Calculated properties

r2SCAN meta-GGA predicts that B20 cobalt monogermanide has a ΔH_f of -0.02 eV per atom.

r2SCAN+D4 predicts that AlCl3O2S (space group P-1, no. 2) has a ΔH_f of -1.56 eV per atom.

r2SCAN+U predicts that Li3Ni2RuO6 (space group C2/m) has a ΔH_f of -1.61 eV per atom.

DFT (PBE) predicts that Br3Li6N (space group Fm-3m, no. 225) has a ΔH_f of -1.05 eV per atom.

DFT (PBE) gives Ir5Pt4Pb (space group P4/mmm) a ΔH_f of 0.03 eV per atom.

r2SCAN meta-GGA predicts that ScFe6P4 (space group P-6m2) has a ΔH_f of -0.55 eV per atom.

r2SCAN+rVV10 predicts that AgBr6K2Pd (space group P2_1/c, no. 14) has a ΔH_f of -1.05 eV per atom.

r2SCAN meta-GGA gives Au5Pt17Sr3 (space group R-3m, no. 166) a ΔH_f of -0.37 eV per atom.

r2SCAN meta-GGA predicts that AgSnF6 (space group P21/c) has a ΔH_f of -2.10 eV per atom.

r2SCAN+rVV10 predicts that AlRbSe2 (space group C2/c, no. 15) has a ΔH_f of -1.34 eV per atom.

r2SCAN+U gives spinel CoLiNbO4 a ΔH_f of -2.42 eV per atom.

r2SCAN+U predicts that FeNaO6Pt2 (space group P2_1/m, no. 11) has a ΔH_f of -1.11 eV per atom.